First-principles data

reaction of the OH⁻ anion with Si(OH)3–OSi(OH)F2 (model compound for SiO2) that cleaves the Si–O linkage in water, extra explicit waters: 3, etchant: 1 M, mechanism: associative by ωB97M-V/C-PCM//B3LYP-D4 (remark: this method missed its lab check; the change with temperature is unreliable) => log10 of the reaction rate per bond in 1/s from the Eyring equation at 80 °C with 1 M etchant 1.7
atomic F adsorbed on a free sheet of graphene, coverage 0.77 per nm² by r²SCAN+rVV10 => deformation energy of the substrate 0.86 eV, interaction energy between the deformed adsorbate and the deformed surface -2.38 eV, change in nonlocal dispersion energy on adsorption -0.07 eV, change in zero-point vibrational energy on adsorption 0.06 eV, maximum adsorbate vibrational wavenumber (harmonic approximation) 425 cm-1
amorphous In-Ga-Zn oxide (In:Ga:Zn = 1:4:1), Ga atom (bonded to 4 O and 1 H; to 4 O without the defect; 2.19 Å from the defect) at interstitial H (charge -1; as H on metal; nearest metals Ga at 1.6 Å, Ga at 2.2 Å, Ga at 3.2 Å, Ga at 3.3 Å and In at 3.4 Å) by r2SCAN meta-GGA (remark: not checked against measurements; a learned potential made the glass; usually not the lowest form at this charge; includes a lasting rearrangement of the glass; without the cell's charged background, about 0.2 eV higher per unit of positive charge; with the core hole its sign may differ) => initial-state chemical shift of the Ga 1s binding energy from its mean in the defect-free film -0.10 eV, initial-state ΔBE(Ga 1s) vs. the same atom without the defect 0.21 eV
the gas-phase ion-pair formation e⁻ + Mo(CO)2(NO) → Mo(CO)(NO)⁻ + CO⁺ + e⁻ by PBE0-D3(BJ)//ωB97X-D3(BJ) (remark: not checked against measurements) => thermodynamic threshold (T = 0 K) 14.58 eV
gas-phase dissociative ionization e⁻ + OsMe3 → OsMe2⁺ + CH3 + 2 e⁻ by CCSD(T)//ωB97X-D3(BJ) (remark: not checked against measurements) => thermodynamic threshold (T = 0 K) 10.11 eV
gas-phase DEA channel (CF3CO)2O + e⁻ → CF3CO2 + CF3CO⁻, parent molecule: trifluoroacetic anhydride by PBE0-D3(BJ)//ωB97X-D3(BJ) (remark: not checked against measurements) => thermodynamic threshold (T = 0 K) 2.34 eV
RuAl (space group Pm-3m), in tension along [111], other stresses relaxed by r2SCAN meta-GGA (remark: run without spin, though a magnetic state lies lower at the highest stress; past the first instability in r2SCAN) => volume change at 15% tensile strain 6.8 %, volume change at 17.5% tensile strain 7.7 %, volume change at 20% tensile strain 8.6 %, volume change at 22.5% tensile strain 9.4 %, volume change at 25% tensile strain 10.3 %, volume change at 27.5% tensile strain 11.2 %
anatase TiO2 with 1 Sr for Ti and 2 F for O in 8 formula units, lowest arrangement found, stress-free, space group P-42m by DFT (PBEsol) (remark: not checked against measurements) => minimum Γ-point optical phonon wavenumber (24-atom cell, without LO/TO splitting) 60 cm-1, highest Γ-point optical phonon frequency (24-atom cell, without LO-TO splitting) 824 cm-1